First-principles data

Calculations on Ni₂Au [No. 12] with DFT-LDA (remark: doubtful: it includes the strain energy of another functional's geometry) yield a formation energy of 0.25 eV per atom. Calculations on Mg₃Cd₃TeS₅ [No. 157] with DFT (PBE) yield a formation energy of -0.95 eV per atom. Calculations on Mn₉AgIr₂N₃ [No. 164] with SevenNet-l3i5 (machine-learned potential) yield a formation energy of -0.18 eV per atom. Calculations on MgCd₃Zn₄O₈ [No. 8] with r2SCAN+D3(BJ)-ATM (remark: doubtful: it includes the strain energy of another functional's geometry) yield a formation energy of -1.60 eV per atom. Calculations on ZrTaC2 [R-3m] with PET-OMat-S (machine-learned potential) yield a formation energy of -0.84 eV per atom. With WC, we obtain for Sr₂CaPbO [No. 123] a formation energy of -1.67 eV per atom. With DFT-LDA, we obtain for t-hafnia a formation energy of -3.83 eV per atom. As measured, HfO2 (monoclinic, P21/c) has a formation enthalpy of -1144.7 kJ/mol (298 K). Calculations on CsKF₂ [No. 123] with PBEsol+D3(BJ) (remark: doubtful: it includes the strain energy of another functional's geometry) yield a formation energy of -2.72 eV per atom. Calculations on SnCSi4 [P2/c] with DFT (PBEsol) yield a formation energy of 0.25 eV per atom. Calculations on Al₂InGa₉Se₁₂ [No. 157] with DFT-LDA (remark: doubtful: it includes the strain energy of another functional's geometry) yield a formation energy of -0.55 eV per atom. With SevenNet-l3i5 (machine-learned potential), we obtain for Pb₂SSe [No. 166] a formation energy of -0.55 eV per atom. With RPBE+D3, we obtain for Mg2GeSiN4 [Pc] (remark: doubtful: it includes the strain energy of another functional's geometry) a formation energy of -0.86 eV per atom.